Calculated properties

We ran rev-vdW-DF2 on an ordered monolayer of the amine C6H7N (R-NH2 → RNH2*, R = phenyl) on clean Ru(10-10) (remark: not checked against measurements; a small difference, which magnifies errors; at one density or more, a ring has leant over, and binds through its carbons) and found that its differential reaction energy per molecule from 3.49 to 4.36 molecules/nm² (negative = favorable) is 0.0 eV. We ran B2GP-PLYP-D3(BJ)//ωB97X-D3(BJ) on gaseous Hf(NMe2)3(NSi2H6) (name: tris(dimethylamido)(disilylamido)hafnium) (remark: not checked against measurements; the ion is at best metastable) and found that its adiabatic electron affinity (EA_a) is -0.40 eV and its anion vertical detachment energy is 0.82 eV. When Al diffusion via vacancies in dipalladium silicide [No. 189] (occupying the Pd lattice site, associated with a missing Pd atom) is calculated with DFT (r2SCAN) (remark: not checked against measurements; activation energies built on it missed their lab check), the E<sub>m</sub> in the (001) plane is 1.04 eV, the upper bound on the barrier to 3D long-range migration, E<sub>m</sub> is 1.41 eV and the highest saddle-point energy for solute jumps, relative to the most stable solute–vacancy pair is 0.37 eV. We ran hybrid DFT (HSE06) on Mo at an interstitial site (Mo<sub>i</sub>) in rutile titanium(IV) oxide [No. 136] (each chemical potential set to the energy per atom of the pure element) (remark: a lower state may be missing; an unsure finite-size correction; a hybrid suits this metal reservoir poorly; not checked against measurements) and found that its defect formation energy with E<sub>F</sub> halfway between the VBM and CBM is -3.90 eV, its defect charge state q (E<sub>F</sub> at midgap) is 6 e and its E<sub>f</sub>(q = +6, E<sub>F</sub> = E<sub>VBM</sub>) is -14.16 eV. When Mo at an interstitial site (Mo<sub>i</sub>) in monoclinic zirconium oxide [No. 14] is calculated with hybrid DFT (HSE06) (remark: a lower state may be missing; less sure for a partly filled d or f shell; a charge may not be stable; the host's gap may be too narrow; this method missed its lab check), the double acceptor level (−/2−) above E<sub>v</sub> is 5.08 eV and the double acceptor level (−/2−) below E<sub>c</sub> is 0.21 eV. When C incorporated on the N sublattice next to B incorporated on the Si sublattice (C<sub>N</sub>–B<sub>Si</sub>) in beta-trisilicon tetranitride (nitrogen site having 3 silicon neighbours, mean distance 1.73 Å, excess of spin-up over spin-down worth 0 μB at charge +2 and 1 μB at charge +1) is calculated with DD-r2SCAN (remark: such values missed their lab check), the E<sub>em</sub>^vert (e⁻ capture, initial q = +2) is 4.20 eV and the E<sub>opt</sub> (vertical), hole photoionization to the valence band from charge +2 is 2.75 eV. When the decomposition of adsorbed SiBr<sub>2</sub>I to adsorbed SiBr<sub>2</sub> and adsorbed I on silicon-terminated HfSi(210) (indexed with b < c < a) is calculated with harmonic transition-state theory on optB88-vdW//rev-vdW-DF2 (remark: the same calculation in rev-vdW-DF2 missed its lab check on barriers), the log10(k<sub>f</sub>/s⁻¹) at 200 °C is 12.1, the log10(k<sub>f</sub>/s⁻¹) at 300 °C is 12.2, the log10(k<sub>f</sub>/s⁻¹) at 400 °C is 12.2 and the log₁₀(k_−1/s⁻¹), reverse step, per site with θ = 1 for each reacting adsorbate, T = 300 °C is 9.0. When Pt at an interstitial site (Pt<sub>i</sub>) in B20 ruthenium monosilicide is calculated with hybrid DFT (HSE06), the closest platinum–silicon distance, charge state +1 is 2.16 angstrom, the closest platinum–silicon distance, charge state 0 is 2.17 angstrom, the closest platinum–silicon distance, charge state -1 is 2.17 angstrom and the closest platinum–silicon distance, charge state -2 is 2.16 angstrom. We ran DFT (r2SCAN) on a Ga atom (bonded to 5 O; 3.70 Å from the defect) at an O vacancy with one H 4.4 Å away (charge +1; as H on metal; the missing O was bonded to 2 Ga and 1 Zn; the metals nearest to the vacant site are Ga at 1.8 Å, Ga at 2.0 Å, Zn at 2.7 Å, Zn at 2.9 Å and Zn at 3.2 Å) in a-InGaZnO<sub>4</sub> cooled at a rate of 3 × 10¹² K/s (remark: such values missed their lab check; a learned potential made the glass) and found that its ⁷¹Ga quadrupolar coupling constant C_Q is 17.9 MHz and its asymmetry parameter η of the electric field gradient tensor is 0.81. We ran r2SCAN+rVV10 on the etch step (*Si)(*SiH)2SiBr + HBr(g) → (*SiH)2SiBr2 + *SiH (HBr breaking the Si-Si back bond) on Si(110), with one H on each top Si atom (1.25 nm² cell) and found that its vibrational zero-point correction to ΔE‡ with respect to the pre-reaction adsorption complex is -0.05 eV, its zero-point energy correction to the TS energy with respect to the isolated reactants is -0.03 eV, its ZPE correction to the reactant adsorption energy is 0.03 eV and its ΔZPE of reaction, from isolated reactants to product is 0.06 eV. We ran DFT (r2SCAN) on substitutional Ni on the Al site of the Σ9(221)[1-10] symmetric tilt grain boundary in CsCl-type RuAl (solute coverage 3.75 atoms/nm²) and found that its nearest-neighbor Ni-Ru distance (shortest) is 2.32 angstrom, its nearest-neighbor Ni-Al distance (shortest) is 2.67 angstrom, its nickel solute charge by Bader partitioning is -0.39 e and its increase in normal expansion over the pure, solute-free grain boundary is -0.07 angstrom. We ran HSE06 on r2SCAN geometries on an O atom (bonded to 3 Ga at 1.90 to 1.92 Å) in amorphous Ga<sub>2</sub>O<sub>3</sub> (pristine, quenched model 8) (remark: such values missed their lab check; a learned potential made the glass) and found that its oxygen-17 quadrupolar coupling C_Q is 6.23 MHz.